Calculated properties

| formula | system | functional | remark | net s spin on the atom (in its PAW sphere) [electrons] | net p spin on the atom (in its PAW sphere) [electrons] | net d spin on the atom (in its PAW sphere) [electrons] |
|---|---|---|---|---|---|---|
| amorphous InGaZnO₄ generated with a cooling rate of 3 K/ps | In atom (neighbours O at 2.05, 2.14, 2.29 and 2.41 Å; nearest metal Ga at 3.03 Å; 2.38 Å from the defect) with the most spin in its sphere at an O vacancy holding one H (charge 0; as H on metal; the missing O was bonded to 2 In, 1 Ga and 1 Zn; nearest metals In at 1.6 Å, Ga at 2.3 Å, Zn at 2.3 Å, In at 2.4 Å and Ga at 3.4 Å) | LAK on r²SCAN geometries | a learned potential made the glass; it may ionize in a larger cell; this form is never the stable one in HSE06 | 0.237 | 0.115 | -0.011 |